DFT results

| compound | space group | system | functional | result | lab value |
|---|---|---|---|---|---|
| C5Si4Sn | I-4m2 | +0.75% biaxial strain in the (001) plane | PBE | a-axis lattice constant 3.212 Å; length of lattice vector c 22.58 Å; density ρ 4.152 g/cm³; mean distance to the closest neighbouring atom 1.940 Å; minimum distance from C to its nearest neighbors 1.906 Å; longest C bond length in the first coordination shell 2.140 Å | - |
| In2CO | R-3m | - | PBEsol | a-axis lattice constant 3.382 Å; length of lattice vector c 16.27 Å; density ρ 7.964 g/cm³; mean distance to the closest neighbouring atom 2.349 Å | - |
| As4Ca3Na3Ni | P6_3mc | - | PBE | a-axis lattice constant 9.353 Å; length of lattice vector c 7.073 Å | - |
| AlAsNi2 | Pmc2_1 | - | PBEsol | a-axis lattice constant 3.563 Å; cell parameter along the b axis 5.568 Å; length of lattice vector c 5.251 Å; density ρ 6.991 g/cm³; mean distance to the closest neighbouring atom 2.337 Å; minimum distance from Al to its nearest neighbors 2.371 Å | - |
| Ni6Ga6Sb | Immm | - | PBE | a-axis lattice constant 5.071 Å; cell parameter along the b axis 8.152 Å; length of lattice vector c 8.815 Å | - |
| ZrO2 | P42/nmc | +1.2% biaxial strain in the (001) plane | PBE | a-axis lattice constant 3.666 Å; length of lattice vector c 5.256 Å; density ρ 5.793 g/cm³; mean distance to the closest neighbouring atom 2.091 Å; minimum distance from Zr to its nearest neighbors 2.091 Å; longest Zr bond length in the first coordination shell 2.091 Å | unstrained ZrO2 (tetragonal, P42/nmc): a = 5.11 Å (face-centred fluorite-type cell), density 6.1 g/cm³ (high-temperature form) |
| calcite-type indium(III) borate | - | -0.5% biaxial strain in the (0001) plane | PBEsol | a-axis lattice constant 4.832 Å; length of lattice vector c 15.54 Å; density ρ 5.505 g/cm³; mean distance to the closest neighbouring atom 1.538 Å; minimum distance from B to its nearest neighbors 1.381 Å; longest B bond length in the first coordination shell 1.381 Å | unstrained InBO3 (calcite type, R-3c): a = 4.823, c = 15.456 Å |
| AuGaIn2P4 | Pmm2 | -1.2% biaxial strain in the (100) plane | PBEsol | a-axis lattice constant 4.074 Å; cell parameter along the b axis 8.104 Å; length of lattice vector c 5.445 Å; density ρ 5.729 g/cm³; mean distance to the closest neighbouring atom 2.394 Å; minimum distance from Ga to its nearest neighbors 2.334 Å | - |
| Ta4Nb3C7 | R-3m | - | PBE | a-axis lattice constant 3.168 Å; length of lattice vector c 54.31 Å; density ρ 11.47 g/cm³; mean distance to the closest neighbouring atom 2.233 Å; minimum distance from Nb to its nearest neighbors 2.239 Å; longest Nb bond length in the first coordination shell 2.252 Å | - |
| Mo3S8W | Imm2 | -2% biaxial strain in the (010) plane | r²SCAN+D3(BJ) | a-axis lattice constant 3.106 Å; cell parameter along the b axis 24.87 Å; length of lattice vector c 5.380 Å; density ρ 5.820 g/cm³; mean distance to the closest neighbouring atom 2.387 Å; minimum distance from S to its nearest neighbors 2.385 Å | - |
| HfMoNi | Imma | - | PBEsol | a-axis lattice constant 4.938 Å; cell parameter along the b axis 5.033 Å; length of lattice vector c 7.482 Å; density ρ 11.90 g/cm³; mean distance to the closest neighbouring atom 2.634 Å; minimum distance from Mo to its nearest neighbors 2.469 Å | - |
| H4Li4O10SSe | P1 | -1% uniaxial strain along [100] | PBEsol | a-axis lattice constant 4.805 Å; cell parameter along the b axis 5.552 Å; length of lattice vector c 8.333 Å; density ρ 2.363 g/cm³; mean distance to the closest neighbouring atom 1.470 Å; minimum distance from Li to its nearest neighbors 1.914 Å | - |